{"formula": "CsAcSe2", "sg": "P63/mmc", "case": "+1.6% biaxial strain in the (11-20) plane", "xc": "HSE", "theoretical band gap [eV]": 3.28}
{"formula": "cubic BNbO4", "sg": "F-43m, cubic", "xc": "GW (G0W0@HSE06)", "theoretical band gap [eV]": 7.15}
{"formula": "tetragonal LaTi2Zn", "sg": "P4/mmm, tetragonal", "case": "in the unit cell of LaSc2Zn", "xc": "MS-PBEl", "theoretical band gap [eV]": 0.00}
{"formula": "tetragonal GaInNa2S4", "sg": "I-4, tetragonal", "case": "in the unit cell of Na2InGaSe4", "xc": "HSE", "theoretical band gap [eV]": 2.94}
{"formula": "tetragonal Cu2NiPt", "sg": "P4/mmm, tetragonal", "xc": "TPSS", "theoretical band gap [eV]": 0.00}
{"formula": "AuS2Cl", "sg": "C2221", "xc": "HSE06+D3", "theoretical band gap [eV]": 1.72}
{"formula": "Ca2RuIrGaSi", "sg": "Pmm2", "xc": "rev-vdW-DF2", "theoretical band gap [eV]": 0.00}
{"formula": "Al2CO", "sg": "R-3m", "case": "+1% biaxial strain in the (11-20) plane", "xc": "M06", "theoretical band gap [eV]": 2.53}
{"formula": "Ta2Nb4MoW5", "sg": "Cm", "xc": "GGA-PBEsol", "theoretical band gap [eV]": 0.00}
{"formula": "tetragonal As3BiCd4K2Na2", "sg": "I4mm, tetragonal", "xc": "HSE", "theoretical band gap [eV]": 0.27}
{"formula": "rhombohedral Ba2Rh2Zn", "sg": "R-3m, rhombohedral", "xc": "r2SCAN+rVV10", "theoretical band gap [eV]": 0.00}
{"formula": "tetragonal F6NbV", "sg": "I4/mmm, tetragonal", "xc": "HISS", "remark": "doubtful", "theoretical band gap [eV]": 3.37}